DFT results

The initial uptake of RuO4 after the inhibitor 2,2,6,6-tetramethyl-3,5-heptanedione (enol) (100 Pa; a layer with a one-molecule gap in each cell wherever it stays) on bare Ru(0001) versus amorphous SiO2 with 4.1 OH per nm² (precursor at 10 Pa) was studied in transition-state theory on rev-vdW-DF2//r²SCAN+rVV10 (no better than guessing on published processes) (remark: this method missed its lab check on sticking probabilities; first steps on ideal surfaces, not a film's selectivity; one patch of a glass that a learned potential made; the limits are for a further step that takes 1 s or no time; the slab has a lower form; this approach missed its lab check on selectivity; uptake on Ru(0001) is rough; uptake on SiO2 is rough), where its lower estimate of log10 of the relative uptake rate, Ru(0001) vs. SiO2, at T = 150 °C equals 12.2, its lower estimate of log10 of the relative uptake rate, Ru(0001) vs. SiO2, at T = 250 °C equals 10.7, its lower estimate of log10 of the relative uptake rate, Ru(0001) vs. SiO2, at T = 350 °C equals 9.6, its upper limit of log10 of the uptake rate on Ru(0001) over that on SiO2 at 150 °C equals 24.7, its upper limit of log10 of the uptake rate on Ru(0001) over that on SiO2 at 250 °C equals 23.1 and its upper limit of log10 of the uptake rate on Ru(0001) over that on SiO2 at 350 °C equals 21.9.